DFT results

Task: estimate the r²SCAN result for La-doped wurtzite Al0.67Sc0.33N with La on 8.33% of cation sites ((0001) layer, -2% biaxial strain, one quasi-random Al28Sc16La4N48 structure, lowest polarization-inversion path found with no constraint on the path, 48 formula units) (remark: not checked against measurements).
Answer: polarisation switching barrier 57.2 meV per formula unit

Task: estimate the ωB97X-D3(BJ) result for gaseous B(OMe) (name: methoxoboron).
Answer: ZPVE 1.181 eV, lowest harmonic frequency 62 cm^-1 and highest harmonic vibrational frequency 3187 cm^-1

Task: estimate the PBE0-D3(BJ) result for the gas-phase reaction MoI4 → MoI3 + I.
Answer: reactant Mo-I distance to the leaving group 2.567 Å, total Wiberg-Mayer bond order to the leaving ligand 1.09, relaxed force constant (1/compliance constant) of the scissile bond 193 N/m, Bader fragment charge of the leaving ligand before dissociation -0.31 e and electronic dissociation energy to unrelaxed fragments 270 kJ/mol

Task: estimate the r²SCAN result for a Ga atom (neighbours O at 1.80, 1.85, 1.85 and 1.93 Å; nearest metal In at 2.92 Å; 2.48 Å from the defect) at an O vacancy (charge +2; the missing O was bonded to 1 In and 2 Ga; nearest metals Ga at 2.1 Å, In at 2.4 Å, Ga at 2.5 Å, Ga at 3.2 Å and Ga at 3.4 Å) in amorphous 1:2:1 indium-gallium-zinc oxide (remark: such values missed their lab check; a learned potential made the glass).
Answer: ⁷¹Ga quadrupole coupling C_Q (eQV_zz/h) 22.8 MHz and EFG tensor asymmetry 0.60

Task: estimate the r²SCAN-D4//ωB97X-D3(BJ) result for the gas-phase ion-pair formation e⁻ + Ga(OMe) → Ga⁺ + OCH3⁻ + e⁻ (remark: not checked against measurements).
Answer: thermochemical threshold at 0 K 8.73 eV

Q: What does HSE06 (relaxed in HSE06) + transition-state theory with r²SCAN prefactors give for a-In-Ga-Zn-O (In:Ga:Zn = 2:2:1) containing an H_i defect (realization no. 5 of the 168-atom cell) (remark: a learned potential made the glass; the activation energy is too high, to judge by measurements)?
A: The log D (base 10, D in cm²/s) for the +1 charge state at 100 °C is -17.9, the log D (base 10, D in cm²/s) for the +1 charge state at 200 °C is -14.3, the log D (base 10, D in cm²/s) for the +1 charge state at 300 °C is -11.9 and the log D (base 10, D in cm²/s) for the +1 charge state at 400 °C is -10.3.

Task: estimate the scalar-relativistic r²SCAN result for the isolated neutral In–In diatomic system (screened-to-unscreened ratio of the internuclear potential, for the lowest state found) (remark: not checked against measurements).
Answer: Coulomb screening function at an internuclear distance of 2.4 Å -5.59e-05 and Coulomb screening function at an internuclear distance of 2.6 Å -9.02e-05

Q: What does harmonic transition-state theory on rev-vdW-DF2 give for the step c-[CH2CH2CH2CH2CH2](ad) → c-[CH2CH2CH2CH2CH](ad) + H(ad) on the Si-terminated (011) facet of IrSi (b < a < c) (remark: this method missed its lab check on barriers)?
A: The log10 of the forward rate constant in s⁻¹ at 200 °C is 3.2, the log10 of the forward rate constant in s⁻¹ at 300 °C is 4.7, the log10 of the forward rate constant in s⁻¹ at 400 °C is 5.8, the base-10 logarithm of the per-site reverse rate constant in s⁻¹ at 300 °C and unit coverages is 1.0 and the log10 of the fraction of gas-phase collisions with the surface that lead to reaction at 300 °C is -7.1.